Calculated properties

HSE06 ΔSCF on r2SCAN+rVV10 geometries run on (0001)-oriented wurtzite-phase ZnO, surface-hydroxylated to 5.6 bridging OH groups/nm², surface Zn atom (bonded to 4 O; 1.3 Å below the adsorbate-free surface's top heavy atom; one of 4 alike) beside reacted GaEt3 (split into C4H10Ga (on O) and C2H5 (on Zn)), coverage = 0.92/nm2 (remark: its lab check passed, but had no case like this; the slab has an unscreened polarization field; the slab's own field lowers the top's lines by roughly 0.2 eV against the substrate's; its calibration, in a metal, may not carry over; other products may be lower) finished: binding energy Eb of the zinc 2p3/2 level with respect to the vacuum level of the surface without adsorbates (calibrated to one measured line) = 1024.54 eV